First-principles data

compound  symmetry  functional  largest long-lived d-shell local moment in the paramagnetic state [μB]  largest equal-time local magnetic moment of any d shell [μB]  quasiparticle mass enhancement
CMo$_{2}$  No. 164  PBEsol+DMFT  0.047  1.749  1.105